DFT results

Q: What does PBEsol on HSE06 geometries give for the (S$_{O}$–Zr$_{Hf}$) defect complex in baddeleyite-type hafnium oxide (charge +1, spin 1/2, on the O site with 3 Hf at a mean 2.08 Å, about C1 symmetry, nucleus: Hf with 6 O at 2.06 to 2.18 Å and 1 S at 2.44 Å, 2.44 Å from the atom with the most spin) (remark: this charge is never the stable one; the isotropic part lacks core polarization)?
A: The isotropic component of the ¹⁷⁷Hf hyperfine tensor is -10.3 MHz and the ¹⁷⁷Hf anisotropic hyperfine parameter b (A∥ = a + 2b) is -0.51 MHz.